| Formula | Case | Functional | Remark | Overall reaction energy per removed atom [eV] |
|---|---|---|---|---|
| MgF2 surface with (110) orientation | reaction Mg* + 2 F* + CH3CN(g) → Mg vacancy + MgF2(CH3CN)(g) at a top Mg atom (originally bonded to 5 F), 1.58 nm^2 surface supercell | r2SCAN+rVV10 | not checked against measurements | 5.11 |
| GaF3(01-12) surface with one added formula unit of GaF3 | reaction Ga* + 3 F* + 3 SiBr4(g) → GaBr3(g) + 3 SiFBr3(g) at the added Ga atom (originally bonded to 6 F), 2.01 nm^2 surface supercell | HSE06-D3(BJ)//r2SCAN+rVV10 | r2SCAN+rVV10 missed its lab check on which materials etch | -0.54 |
| 5-coordinated surface site of ScF3 (100) | reaction Sc* + 3 F* + 3 Zn(C2H5)2(g) → Sc vacancy + Sc(C2H5)3(g) + 3 ZnF(C2H5)(g) at a top Sc atom (originally bonded to 5 F), 1.62 nm^2 surface supercell | rev-vdW-DF2//r2SCAN+rVV10 | r2SCAN+rVV10 missed its lab check on which materials etch; includes a rearrangement of the surface; the vacancy's form may be peculiar to r2SCAN+rVV10 | 9.11 |
| NiCl2(10-14) surface with one added formula unit of NiCl2 | reaction Ni* + 2 Cl* + 2 THF(g) → NiCl2(THF)2(g) at the added Ni atom (originally bonded to 4 Cl), 1.44 nm^2 surface supercell | rev-vdW-DF2//r2SCAN+rVV10 | not checked against measurements | -0.32 |